Simulation summary

r2SCAN+rVV10 run on (210) CaMgPd surface in Pnma finished: work function = 3.38 eV
DFT (r2SCAN) run on D022-TiGa3 in I4/mmm, (101) surface finished: work function = 4.52 eV
DFT (r2SCAN) run on (101) ErMnSi surface in Pnma finished: work function = 3.20 eV
DFT (r2SCAN) run on (10-17) Ta2Nb3Mo2 surface in R-3m finished: work function = 4.62 eV
DFT (r2SCAN) run on (31-2) Y4Se3S2 surface in C2/m finished: work function = 2.83 eV
DFT (r2SCAN) run on (011) Ti3CSb surface in Cmcm finished: work function = 3.70 eV
r2SCAN+D4 run on nevskite (BiSe), (0001)-oriented surface finished: work function = 4.86 eV
DFT (r2SCAN) run on (041) Mg3Pd3Au2 surface in Pbam finished: work function = 4.33 eV